First-principles data

1. orthorhombic HfTaMo6 [Amm2]: DFT-r2SCAN (remark: metallic, and in good metals electrons carry most of the heat) B/G ratio 2.55, longitudinal wave velocity 5.53 km/s, transverse acoustic velocity 2.80 km/s, v_m 3.14 km/s, Debye temperature T_D 368 K, minimum lattice thermal conductivity 0.96 W/m·K
2. tetragonal MnRh5In4 [P4/mmm]: DFT-r2SCAN occupation n_5p per In atom 2.0, normalized first moment of the occupied In 5p projected density of states about E_F -4.20 eV
3. orthorhombic ScHf2Fe [Cmcm]: DFT-r2SCAN modulus of rigidity (G) 31.2 GPa, Young's modulus 84.2 GPa, Poisson's ratio (μ) 0.35, theoretical density 9.60 g/cm3, modulus of hydrostatic compression 94.0 GPa, A_U 1.8
4. Mg3Ag4Ge [I4/mmm]: DFT-r2SCAN ε_2 at 0.5 eV excluding the intraband (Drude) term 63, ε_2 at 0.75 eV excluding the intraband (Drude) term 45, ε_2 at 1 eV excluding the intraband (Drude) term 29, ε_2 at 1.25 eV excluding the intraband (Drude) term 30, ε_2 at 1.5 eV excluding the intraband (Drude) term 30, ε_2 at 2 eV excluding the intraband (Drude) term 21